Calculated properties

orthorhombic AsClGa2 (space group Pmn2_1, #31), (100) face, 7.9-Å-thick slab by revPBE+D3(BJ) → ionization energy 5.16 eV
rhombohedral AlGaO3 (space group R-3, #148), (0001) face, 4.5-Å-thick slab by HSE06@PBE → electron affinity 2.81 eV
triclinic LiPSeTe3Zn (space group P1, #1) by PET-OMAD-S (machine-learned potential) (remark: doubtful: the cells may differ in a second way, such as a distortion that only some of them made, so their differences needn't come from the stated change) → volume 28.4 Å³/atom
monoclinic Mg3O12Si4Zn (space group C2, #5) by GGA-PBEsol → bulk modulus 102 GPa